First-principles data

Ba7Ga3O2 [Cmmm] was studied in GGA-PBEsol, where its formation energy equals -1.04 eV/atom.

Within HSE06@PBE, ZnAl2SnN4 [Pm] (-1% biaxial strain in the (001) plane) is found to have a calculated band gap of 2.26 eV.

ordered Hf0.75Ti0.25P [P-6m2] (P-6m2 order with 50% unlike pairs) was studied in TM (remark: doubtful: it includes the strain energy of another functional's geometry), where its energy relative to the P3m1 order equals -0.192 meV/atom.

Within HSE06+BSE, MgVO3 [Cmcm] (-2% biaxial strain in the (010) plane) is found to have a binding energy of the lowest direct exciton of 3.232 eV and an energy of the lowest bright exciton of 2.748 eV.